Relaxed structures from a DFT study of WF6 adsorbed on α-quartz SiO2(0001) with 9.7 F per nm²

They can include metastable forms and reference structures, such as a clean host or a free molecule. Learned potentials proposed many of the starting structures, and made any amorphous part.

A slab (F20H14O70Si35W), relaxed in r2SCAN+rVV10 with the first 56 atoms held:
140
Lattice="12.8783 0 0 -6.4392 11.153 0 0 0 31" pbc="T T F"
O 4.898 0.035 5
H 0.004 0.703 5.009
O 0.299 1.628 5
H 8.283 2.296 5.009
O 8.578 3.221 5
H 3.683 3.89 5.009
O 3.978 4.815 5
H -0.916 5.483 5.009
O -0.621 6.408 5
H 7.363 7.076 5.009
O 7.658 8.001 5
H 2.764 8.669 5.009
O 3.058 9.595 5
H -1.836 10.263 5.009
H 6.634 0.006 5.192
H 2.035 1.599 5.192
H 10.314 3.192 5.192
H 5.714 4.786 5.192
H 1.115 6.379 5.192
H -3.485 7.972 5.192
H 4.794 9.565 5.192
O 7.541 0.274 5.441
O 2.942 1.867 5.441
O -1.658 3.46 5.441
O 6.621 5.053 5.441
O 2.022 6.647 5.441
O -2.578 8.24 5.441
O 5.701 9.833 5.441
Si 4.106 0.968 6.098
Si -0.493 2.562 6.098
Si 7.786 4.155 6.098
Si 3.187 5.748 6.098
Si -1.413 7.341 6.098
Si 6.866 8.935 6.098
Si 2.267 10.528 6.098
O 9.677 0.513 6.697
O 5.077 2.107 6.697
O 0.478 3.7 6.697
O 8.757 5.293 6.697
O 4.157 6.887 6.697
O -0.442 8.48 6.697
O -5.042 10.073 6.697
O -0.869 1.538 7.291
O 7.41 3.131 7.291
O 2.81 4.724 7.291
O -1.789 6.317 7.291
O 6.49 7.911 7.291
O 1.891 9.504 7.291
O -2.709 11.097 7.291
Si 10.744 0.739 7.89
Si 6.144 2.333 7.89
Si 1.545 3.926 7.89
Si -3.054 5.519 7.89
Si 5.224 7.113 7.89
Si 0.625 8.706 7.89
Si -3.974 10.299 7.89
O 6.636 0.922 8.495
O 2.043 2.516 8.492
O 10.333 4.107 8.478
O 5.716 5.702 8.494
O 1.12 7.296 8.493
O -3.481 8.886 8.49
O 4.8 10.48 8.49
O 10.044 1.575 9.083
O 5.444 3.169 9.085
O 0.846 4.763 9.084
O 9.128 6.351 9.088
O 4.522 7.948 9.083
O -0.073 9.545 9.086
O -4.668 11.137 9.087
Si 1.72 1.479 9.689
Si 9.996 3.073 9.674
Si 5.389 4.663 9.689
Si 0.794 6.258 9.688
Si -3.808 7.848 9.685
Si 4.471 9.442 9.685
Si -0.123 11.039 9.694
O 4.858 0.155 10.326
O 0.251 1.742 10.301
O 8.527 3.354 10.268
O 3.925 4.923 10.31
O -0.672 6.524 10.303
O 7.6 8.104 10.293
O 3.006 9.706 10.302
O 7.41 0.08 10.867
O 2.809 1.674 10.867
O -1.802 3.261 10.86
O 6.479 4.854 10.869
O 1.883 6.449 10.867
O -2.721 8.043 10.866
O 5.56 9.631 10.864
Si 4.109 0.97 11.508
Si -0.49 2.563 11.482
Si 7.797 4.151 11.47
Si 3.187 5.743 11.495
Si -1.411 7.34 11.489
Si 6.868 8.923 11.48
Si 2.275 10.523 11.491
O 9.695 0.498 12.099
O 5.075 2.102 12.137
O 0.48 3.705 12.079
O 8.767 5.281 12.089
O 4.166 6.874 12.102
O -0.438 8.475 12.097
O -5.028 10.055 12.075
O 7.439 3.109 12.646
O -0.866 1.557 12.685
O 2.799 4.739 12.696
O -1.793 6.33 12.687
O 6.491 7.917 12.683
O 1.889 9.513 12.687
O -2.727 11.112 12.7
Si 10.818 0.651 13.244
Si 6.236 2.242 13.244
Si 1.59 3.843 13.238
Si -2.993 5.428 13.239
Si 5.292 7.018 13.245
Si 0.684 8.618 13.244
Si -3.929 10.207 13.242
F 6.781 0.824 13.649
F 2.145 2.418 13.617
F 10.456 4.017 13.635
F 5.862 5.606 13.636
F 1.249 7.204 13.639
F 4.955 10.395 13.639
F -3.354 8.801 13.65
F 10.188 1.274 14.531
F 5.685 2.921 14.54
F 0.941 4.454 14.521
F 9.253 6.052 14.524
F 4.67 7.644 14.534
F 0.059 9.245 14.53
F -4.603 10.819 14.512
F 3.918 1.124 15.626
F 3.359 3.676 15.867
F 1.557 1.909 16.43
W 3.286 2.206 16.976
F 5.013 2.523 17.513
F 3.191 0.742 18.081
F 2.676 3.269 18.343

A slab (F20H14O70Si35W), relaxed in r2SCAN+rVV10 with the first 56 atoms held:
140
Lattice="12.8783 0 0 -6.4392 11.153 0 0 0 31" pbc="T T F"
O 4.898 0.035 5
H 0.004 0.703 5.009
O 0.299 1.628 5
H 8.283 2.296 5.009
O 8.578 3.221 5
H 3.683 3.89 5.009
O 3.978 4.815 5
H -0.916 5.483 5.009
O -0.621 6.408 5
H 7.363 7.076 5.009
O 7.658 8.001 5
H 2.764 8.669 5.009
O 3.058 9.595 5
H -1.836 10.263 5.009
H 6.634 0.006 5.192
H 2.035 1.599 5.192
H 10.314 3.192 5.192
H 5.714 4.786 5.192
H 1.115 6.379 5.192
H -3.485 7.972 5.192
H 4.794 9.565 5.192
O 7.541 0.274 5.441
O 2.942 1.867 5.441
O -1.658 3.46 5.441
O 6.621 5.053 5.441
O 2.022 6.647 5.441
O -2.578 8.24 5.441
O 5.701 9.833 5.441
Si 4.106 0.968 6.098
Si -0.493 2.562 6.098
Si 7.786 4.155 6.098
Si 3.187 5.748 6.098
Si -1.413 7.341 6.098
Si 6.866 8.935 6.098
Si 2.267 10.528 6.098
O 9.677 0.513 6.697
O 5.077 2.107 6.697
O 0.478 3.7 6.697
O 8.757 5.293 6.697
O 4.157 6.887 6.697
O -0.442 8.48 6.697
O -5.042 10.073 6.697
O -0.869 1.538 7.291
O 7.41 3.131 7.291
O 2.81 4.724 7.291
O -1.789 6.317 7.291
O 6.49 7.911 7.291
O 1.891 9.504 7.291
O -2.709 11.097 7.291
Si 10.744 0.739 7.89
Si 6.144 2.333 7.89
Si 1.545 3.926 7.89
Si -3.054 5.519 7.89
Si 5.224 7.113 7.89
Si 0.625 8.706 7.89
Si -3.974 10.299 7.89
O 6.642 0.922 8.492
O 2.046 2.515 8.487
O 10.317 4.106 8.486
O 5.72 5.702 8.492
O 1.121 7.295 8.491
O -3.48 8.887 8.491
O 4.801 10.481 8.492
O 10.047 1.575 9.086
O 5.446 3.17 9.085
O 0.847 4.761 9.086
O 9.124 6.355 9.086
O 4.527 7.949 9.086
O -0.076 9.542 9.084
O -4.673 11.135 9.085
Si 1.715 1.478 9.682
Si 9.993 3.072 9.685
Si 5.395 4.664 9.688
Si 0.794 6.257 9.687
Si -3.807 7.85 9.687
Si 4.473 9.444 9.689
Si -0.128 11.036 9.685
O 4.843 0.151 10.294
O 0.246 1.748 10.288
O 8.528 3.334 10.303
O 3.929 4.929 10.305
O -0.672 6.521 10.301
O 7.608 8.12 10.306
O 3.005 9.708 10.301
O 7.395 0.068 10.87
O 2.799 1.669 10.866
O -1.793 3.275 10.859
O 6.485 4.855 10.867
O 1.882 6.448 10.867
O -2.718 8.04 10.866
O 5.559 9.635 10.871
Si 4.109 0.964 11.485
Si -0.491 2.557 11.479
Si 7.791 4.148 11.491
Si 3.19 5.744 11.49
Si -1.41 7.335 11.488
Si 6.868 8.932 11.493
Si 2.266 10.517 11.491
O 9.674 0.496 12.104
O 5.084 2.095 12.095
O 0.49 3.678 12.1
O 8.767 5.276 12.104
O 4.163 6.878 12.101
O -0.437 8.468 12.098
O -5.039 10.065 12.109
O -0.883 1.535 12.657
O 7.407 3.135 12.686
O 2.808 4.733 12.688
O -1.788 6.323 12.685
O 6.487 7.919 12.689
O 1.889 9.5 12.684
O -2.706 11.1 12.679
Si 10.796 0.661 13.249
Si 6.204 2.239 13.243
Si 1.618 3.819 13.24
Si -2.986 5.424 13.247
Si 5.285 7.022 13.247
Si 0.685 8.609 13.245
Si -3.904 10.204 13.244
F 6.769 0.826 13.64
F 2.206 2.41 13.622
F 10.467 4.014 13.643
F 5.852 5.609 13.642
F 1.246 7.193 13.642
F -3.339 8.788 13.632
F 4.921 10.41 13.677
F 10.153 1.314 14.516
F 5.576 2.867 14.528
F 0.993 4.428 14.537
F 9.268 6.05 14.535
F 4.66 7.65 14.534
F 0.062 9.238 14.531
F -4.509 10.829 14.542
F -0.022 1.652 15.348
F 1.951 2.642 16.706
F -0.453 3.622 16.988
W 0.303 1.955 17.14
F 1.041 0.282 17.3
F 11.533 1.249 17.54
F 0.623 2.272 18.919

A slab (F20H14O70Si35W), relaxed in r2SCAN+rVV10 with the first 56 atoms held:
140
Lattice="12.8783 0 0 -6.4392 11.153 0 0 0 31" pbc="T T F"
O 4.898 0.035 5
H 0.004 0.703 5.009
O 0.299 1.628 5
H 8.283 2.296 5.009
O 8.578 3.221 5
H 3.683 3.89 5.009
O 3.978 4.815 5
H -0.916 5.483 5.009
O -0.621 6.408 5
H 7.363 7.076 5.009
O 7.658 8.001 5
H 2.764 8.669 5.009
O 3.058 9.595 5
H -1.836 10.263 5.009
H 6.634 0.006 5.192
H 2.035 1.599 5.192
H 10.314 3.192 5.192
H 5.714 4.786 5.192
H 1.115 6.379 5.192
H -3.485 7.972 5.192
H 4.794 9.565 5.192
O 7.541 0.274 5.441
O 2.942 1.867 5.441
O -1.658 3.46 5.441
O 6.621 5.053 5.441
O 2.022 6.647 5.441
O -2.578 8.24 5.441
O 5.701 9.833 5.441
Si 4.106 0.968 6.098
Si -0.493 2.562 6.098
Si 7.786 4.155 6.098
Si 3.187 5.748 6.098
Si -1.413 7.341 6.098
Si 6.866 8.935 6.098
Si 2.267 10.528 6.098
O 9.677 0.513 6.697
O 5.077 2.107 6.697
O 0.478 3.7 6.697
O 8.757 5.293 6.697
O 4.157 6.887 6.697
O -0.442 8.48 6.697
O -5.042 10.073 6.697
O -0.869 1.538 7.291
O 7.41 3.131 7.291
O 2.81 4.724 7.291
O -1.789 6.317 7.291
O 6.49 7.911 7.291
O 1.891 9.504 7.291
O -2.709 11.097 7.291
Si 10.744 0.739 7.89
Si 6.144 2.333 7.89
Si 1.545 3.926 7.89
Si -3.054 5.519 7.89
Si 5.224 7.113 7.89
Si 0.625 8.706 7.89
Si -3.974 10.299 7.89
O 6.646 0.922 8.488
O 2.038 2.513 8.487
O 10.32 4.109 8.493
O 5.72 5.702 8.491
O 1.119 7.294 8.492
O -3.479 8.888 8.493
O 4.801 10.481 8.492
O 10.046 1.576 9.086
O 5.446 3.168 9.086
O 0.845 4.762 9.086
O 9.127 6.356 9.086
O 4.522 7.948 9.084
O -0.073 9.542 9.085
O -4.672 11.136 9.086
Si 1.714 1.478 9.685
Si 9.996 3.07 9.689
Si 5.394 4.664 9.687
Si 0.793 6.257 9.688
Si -3.806 7.85 9.689
Si 4.47 9.443 9.686
Si -0.125 11.039 9.683
O 4.845 0.154 10.285
O 0.249 1.74 10.304
O 8.531 3.334 10.308
O 3.929 4.928 10.303
O -0.67 6.525 10.308
O 7.605 8.113 10.302
O 3.003 9.71 10.298
O 7.397 0.075 10.868
O 2.806 1.681 10.859
O -1.792 3.262 10.868
O 6.484 4.855 10.865
O 1.883 6.447 10.866
O -2.719 8.042 10.871
O 5.556 9.628 10.869
Si 4.109 0.963 11.476
Si -0.487 2.554 11.493
Si 7.79 4.151 11.491
Si 3.191 5.742 11.49
Si -1.41 7.339 11.495
Si 6.865 8.924 11.49
Si 2.268 10.523 11.488
O 9.682 0.502 12.097
O 5.092 2.082 12.097
O 0.491 3.681 12.107
O 8.764 5.284 12.101
O 4.163 6.876 12.1
O -0.439 8.472 12.11
O -5.044 10.059 12.1
O -0.871 1.541 12.687
O 7.406 3.143 12.69
O 2.813 4.731 12.687
O -1.792 6.328 12.691
O 6.489 7.91 12.686
O 1.891 9.509 12.684
O -2.721 11.093 12.654
Si 10.804 0.645 13.244
Si 6.213 2.232 13.242
Si 1.617 3.829 13.249
Si -2.993 5.429 13.248
Si 5.286 7.017 13.246
Si 0.694 8.61 13.247
Si -3.924 10.223 13.245
F 6.801 0.828 13.641
F 2.195 2.419 13.642
F 10.454 4.016 13.642
F 5.849 5.602 13.641
F 1.262 7.193 13.629
F 4.93 10.384 13.639
F -3.364 8.819 13.679
F 10.179 1.272 14.531
F 5.576 2.851 14.528
F 0.993 4.451 14.539
F 9.26 6.055 14.535
F 4.663 7.644 14.533
F 0.087 9.228 14.547
F -4.567 10.883 14.509
F 4.564 0.048 15.338
F 3.721 2.064 16.734
F 6.217 1.303 16.899
W 4.585 0.491 17.13
F -3.474 10.807 17.352
F -1.004 10.061 17.508
F 4.605 0.946 18.908

A slab (F20H14O70Si35W), relaxed in r2SCAN+rVV10 with the first 56 atoms held:
140
Lattice="12.8783 0 0 -6.4392 11.153 0 0 0 31" pbc="T T F"
O 4.898 0.035 5
H 0.004 0.703 5.009
O 0.299 1.628 5
H 8.283 2.296 5.009
O 8.578 3.221 5
H 3.683 3.89 5.009
O 3.978 4.815 5
H -0.916 5.483 5.009
O -0.621 6.408 5
H 7.363 7.076 5.009
O 7.658 8.001 5
H 2.764 8.669 5.009
O 3.058 9.595 5
H -1.836 10.263 5.009
H 6.634 0.006 5.192
H 2.035 1.599 5.192
H 10.314 3.192 5.192
H 5.714 4.786 5.192
H 1.115 6.379 5.192
H -3.485 7.972 5.192
H 4.794 9.565 5.192
O 7.541 0.274 5.441
O 2.942 1.867 5.441
O -1.658 3.46 5.441
O 6.621 5.053 5.441
O 2.022 6.647 5.441
O -2.578 8.24 5.441
O 5.701 9.833 5.441
Si 4.106 0.968 6.098
Si -0.493 2.562 6.098
Si 7.786 4.155 6.098
Si 3.187 5.748 6.098
Si -1.413 7.341 6.098
Si 6.866 8.935 6.098
Si 2.267 10.528 6.098
O 9.677 0.513 6.697
O 5.077 2.107 6.697
O 0.478 3.7 6.697
O 8.757 5.293 6.697
O 4.157 6.887 6.697
O -0.442 8.48 6.697
O -5.042 10.073 6.697
O -0.869 1.538 7.291
O 7.41 3.131 7.291
O 2.81 4.724 7.291
O -1.789 6.317 7.291
O 6.49 7.911 7.291
O 1.891 9.504 7.291
O -2.709 11.097 7.291
Si 10.744 0.739 7.89
Si 6.144 2.333 7.89
Si 1.545 3.926 7.89
Si -3.054 5.519 7.89
Si 5.224 7.113 7.89
Si 0.625 8.706 7.89
Si -3.974 10.299 7.89
O 6.646 0.922 8.487
O 2.038 2.513 8.485
O 10.32 4.108 8.492
O 5.72 5.701 8.49
O 1.12 7.294 8.491
O -3.478 8.888 8.492
O 4.8 10.481 8.491
O 10.047 1.576 9.086
O 5.446 3.168 9.086
O 0.846 4.762 9.086
O 9.127 6.356 9.086
O 4.522 7.948 9.084
O -0.072 9.542 9.085
O -4.672 11.135 9.086
Si 1.714 1.478 9.684
Si 9.995 3.071 9.689
Si 5.394 4.664 9.687
Si 0.794 6.257 9.688
Si -3.806 7.85 9.688
Si 4.47 9.443 9.686
Si -0.125 11.038 9.682
O 4.844 0.153 10.284
O 0.249 1.741 10.303
O 8.53 3.334 10.307
O 3.928 4.928 10.302
O -0.671 6.526 10.306
O 7.604 8.112 10.3
O 3.003 9.71 10.299
O 7.397 0.076 10.867
O 2.806 1.681 10.858
O -1.793 3.263 10.868
O 6.484 4.856 10.865
O 1.883 6.448 10.866
O -2.72 8.043 10.871
O 5.557 9.63 10.868
Si 4.11 0.964 11.475
Si -0.487 2.556 11.491
Si 7.79 4.152 11.49
Si 3.191 5.744 11.489
Si -1.41 7.34 11.493
Si 6.866 8.926 11.488
Si 2.268 10.524 11.487
O 9.683 0.504 12.095
O 5.093 2.086 12.091
O 0.491 3.683 12.105
O 8.765 5.286 12.099
O 4.165 6.877 12.097
O -0.438 8.474 12.107
O -5.04 10.059 12.094
O -0.871 1.543 12.686
O 7.406 3.145 12.691
O 2.813 4.733 12.687
O -1.791 6.329 12.69
O 6.49 7.913 12.685
O 1.89 9.513 12.685
O -2.719 11.098 12.657
Si 10.804 0.647 13.242
Si 6.21 2.237 13.24
Si 1.617 3.83 13.248
Si -2.993 5.431 13.246
Si 5.286 7.02 13.244
Si 0.691 8.613 13.247
Si -3.923 10.226 13.243
F 6.793 0.833 13.644
F 2.194 2.419 13.639
F 10.453 4.018 13.642
F 5.85 5.605 13.641
F 1.259 7.197 13.631
F 4.93 10.387 13.639
F -3.364 8.823 13.68
F 10.178 1.275 14.528
F 5.567 2.86 14.522
F 0.993 4.451 14.538
F 9.259 6.058 14.532
F 4.662 7.648 14.531
F 0.081 9.233 14.544
F -4.572 10.886 14.503
F 4.546 0.063 15.382
F 3.559 2.117 16.616
F 6.059 1.443 16.983
W 4.438 0.594 17.147
F -3.606 10.87 17.314
F -1.131 10.21 17.655
F 4.331 1.137 18.897
